Compound	System	Functional	Remark	Result
the aqueous oxidation of the Si-P bond of SiH2(OH)-PH2 (a cluster model of phosphorus-doped silicon) by peracetic acid	3 further explicit waters, etchant at 1 mol/L, multistep oxidation	ωB97M-V/C-PCM//B3LYP-D4	this method missed its lab check; no saddle was found, so a constrained structure stands in for it	ΔG(TS3, Si–O cleavage + H transfer) vs. separated reactants at 25 °C -253.8 kJ/mol
the aqueous cleavage of the Si-Si bond of SiH2F-SiH3 (a cluster model of silicon) by HF2⁻	3 further explicit waters, etchant at 1 mol/L, associative path	PBE0-D3(BJ)/SMD//B3LYP-D4	this method missed its lab check; in ωB97M-V/SMD it lies below a neighboring minimum, so is no barrier from that side	Gibbs free energy of TS3 (Si–F bond formation with H transfer) relative to the separated reactants at 25 °C 66.9 kJ/mol; free energy of TS4 (2 hydrogen transfers) relative to the isolated reactants at 25 °C 40.9 kJ/mol
cleavage of the Si–O bond in Si(CH3)(OH)2-OSi(OH)3, a molecular model of low-k organosilicate glass, by aqueous HF + H3O⁺	3 additional explicit water molecules, 1 M preassociated etchant, associative pathway	ωB97M-V/C-PCM//B3LYP-D4	this method missed its lab check; in ωB97M-V/SMD it lies below a neighboring minimum, so is no barrier from that side	Gibbs energy ΔG of transition state 3 (hydrogen transfer step) with respect to infinitely separated reactants at 25 °C 34.0 kJ/mol
reaction of the F⁻ anion with SiF3–OSi(OH)F2 (model compound for SiO2) that cleaves the Si–O linkage in water	1 M etchant, 3 more waters treated explicitly, associative channel	r2SCAN-D4/SMD//B3LYP-D4	this method missed its lab check; in ωB97M-V/SMD it lies below a neighboring minimum, so is no barrier from that side	Gibbs energy ΔG of transition state 3 (hydrogen transfer step) with respect to infinitely separated reactants at 25 °C -29.9 kJ/mol
the aqueous cleavage of the Si-O bond of Si(OSiH3)2F-OSiH3 (a cluster model of SiO2) by HF with H3O⁺	3 further explicit waters, etchant at 1 mol/L, its parts already together, associative path	ωB97M-V/SMD//B3LYP-D4	this method missed its lab check; in ωB97M-V/SMD it lies below a neighboring minimum, so is no barrier from that side	ΔG(separated reactants → Si-O cleavage TS3) at 25 °C 46.1 kJ/mol
aqueous-phase Si–Ge bond scission by HF + H3O⁺ in the SiGe model cluster Si(GeH3)(OH)2-GeH3	3 additional explicit water molecules, 1 M preassociated etchant, associative pathway	r2SCAN-D4/SMD//B3LYP-D4	this method missed its lab check; in ωB97M-V/SMD it lies below a neighboring minimum, so is no barrier from that side	ΔG(TS3, 2 H transfers) vs. separated reactants at 25 °C 47.9 kJ/mol
the aqueous cleavage of the Si-N bond of Si(NH2)(OH)2-NH2 (a cluster model of silicon nitride) by water	3 further explicit waters, in pure water, associative path	DLPNO-CCSD(T)/CBS//B3LYP-D4 plus ωB97M-V/SMD solvation	this method missed its lab check; in ωB97M-V/SMD it lies below a neighboring minimum, so is no barrier from that side	ΔG(TS3, 2 H transfers) vs. separated reactants at 25 °C 60.3 kJ/mol
reaction of HF with SiF3–OSi(OH)F2 (model compound for SiO2) that cleaves the Si–O linkage in aqueous solution	1 M etchant, 3 more waters treated explicitly, associative channel	ωB97M-V/SMD//B3LYP-D4	this method missed its lab check; in ωB97M-V/SMD it lies below a neighboring minimum, so is no barrier from that side	Gibbs energy ΔG of transition state 3 (hydrogen transfer step) with respect to infinitely separated reactants at 25 °C -7.5 kJ/mol
Ge–S bond oxidation in GeH2(OH)-SGeH3 (GeS2 cluster model) by aqueous H2O2	stepwise oxidation mechanism, 3 additional explicit waters, etchant concentration 1 mol/L	ωB97M-V/C-PCM//B3LYP-D4	this method missed its lab check; no saddle was found, so a constrained structure stands in for it	Gibbs energy of the third activated complex (Ge-O bond forming) minus the summed Gibbs energies of the individual reactants at 25 °C -88.0 kJ/mol
aqueous cleavage of the Si-N bond of Si(NH2)2F-NHSiH3 (a cluster model of silicon nitride) by H2O2 (keeping its O-O bond)	1 M etchant, 3 more waters treated explicitly, associative channel	ωB97M-V/C-PCM//B3LYP-D4	this method missed its lab check; in ωB97M-V/SMD it lies below a neighboring minimum, so is no barrier from that side	ΔG(TS3, 2 H transfers) vs. separated reactants at 25 °C 55.8 kJ/mol; ΔG‡ of TS4 (H transfer) measured from the separated reactants at 25 °C -0.9 kJ/mol; Gibbs energy of the sixth transition state relative to the separated reactants (H transfer, 25 °C) -1.1 kJ/mol
Si–O bond cleavage in SiF3-OSi(OH)3 (a cluster model of SiO2) by aqueous F⁻ in the presence of NH4⁺	3 additional explicit water molecules, 1 M preassociated etchant, associative pathway	ωB97M-V/C-PCM//B3LYP-D4	this method missed its lab check; in ωB97M-V/SMD it lies below a neighboring minimum, so is no barrier from that side	ΔG(TS3, 2 H transfers) vs. separated reactants at 25 °C 4.0 kJ/mol; ΔG‡ of TS4 (H transfer) measured from the separated reactants at 25 °C 0.4 kJ/mol
reaction of HCl with In(OH)2(H2O)–SbH2 (model compound for InSb) that cleaves the In–Sb linkage in aqueous solution	microsolvated by 3 additional H2O, c(preassociated etchant) = 1 mol/L, entering ligand first adds to the metal center	PBE0-D3(BJ)/SMD//B3LYP-D4	this method missed its lab check; the vibrations don't confirm a saddle; includes the metal's uptake of water; the metal may hold too few waters	ΔG(separated reactants → In-Sb cleavage TS3) at 25 °C 18.5 kJ/mol